monoclinic HfO2 in P21/c, interstitial Ru, net spin 0 μB at charge 0 and 1 μB at charge -1, in a metastable form at charge -1 by r²SCAN (remark: one charge is never the lowest (negative U); such energies were too low in their lab check) -> vertical defect-to-conduction-band transition energy, initial charge -1 0.52 eV
indium gallium zinc oxide InGaZnO4 in P2/m, O vacancy defect (Vac_O), ordered-cation cell, O site, neighbours 1 Ga + 3 In, d_avg = 2.15 Å, M = 0 μB (q = +2), M = 1 μB (q = +1), metastable at q = +1 by HSE (remark: one charge is never the lowest (negative U); such energies were too low in their lab check) -> vertical defect-to-conduction-band transition energy, initial charge +1 1.13 eV, vertical emission energy for radiative hole capture at charge state +1 1.89 eV
β-Si3N4 in P63/m, O on N's site, on the N site with 3 Si neighbours at a mean 1.74 Å, net spin 1 μB at charge -2 and 0 μB at charge -3, in a metastable form at charge -3 by r²SCAN (remark: it has rearranged away from the named sites; one charge is never the lowest (negative U); such energies were too low in their lab check) -> vertical defect-to-conduction-band transition energy, initial charge -3 1.67 eV, vertical emission energy for radiative hole capture at charge state -3 3.31 eV